Simulation summary

Pa2AmO6 [P-3m1, no. 164]; DFT (r2SCAN); formation energy: -3.81 eV per atom
CsNa2VO4 [I-42m, no. 121]; DFT (r2SCAN); formation energy: -2.33 eV per atom
Ag2Rh3O8 [C2/m, no. 12]; DFT (r2SCAN); formation energy: -0.61 eV per atom
TbMgSn [I4/mmm, no. 139]; DFT (r2SCAN); formation energy: -0.68 eV per atom
ScIrPt2 [P4/mmm]; DFT (r2SCAN); formation energy: -0.93 eV per atom
CmSiBO5 [P3_1, no. 144]; DFT (r2SCAN); formation energy: -3.15 eV per atom
TlPu2O6 [P-31m, no. 162]; DFT (r2SCAN); formation energy: -2.38 eV per atom
La8RhAg2 [C2/m, no. 12]; DFT (r2SCAN); formation energy: -0.23 eV per atom
Rb3Ni2Cl8 [C2, no. 5]; r2SCAN+U+rVV10; formation energy: -1.43 eV per atom
Zr2Cu4GaAl [P-3m1]; DFT (r2SCAN); formation energy: -0.38 eV per atom
LiMnInCl4 [P2_1/m, no. 11]; r2SCAN+U+rVV10; formation energy: -1.49 eV per atom
Tl2ZrI4Br2 [C2/m, no. 12]; r2SCAN+rVV10; formation energy: -1.07 eV per atom
HfRuTe [F-43m, no. 216]; DFT (r2SCAN); formation energy: -0.72 eV per atom
Mg5HfRh6 [Cmmm, no. 65]; DFT (r2SCAN); formation energy: -0.66 eV per atom
Rh2ZrGa [Fm-3m, no. 225]; DFT (r2SCAN); formation energy: -0.91 eV per atom
Ni3AuC [Pm-3m, no. 221]; DFT (r2SCAN); formation energy: 0.11 eV per atom